crystal	space group	functional	volume [Å³/atom]
tetragonal ordered Sr0.5Ba0.5HfO3	#123	PBE	14.5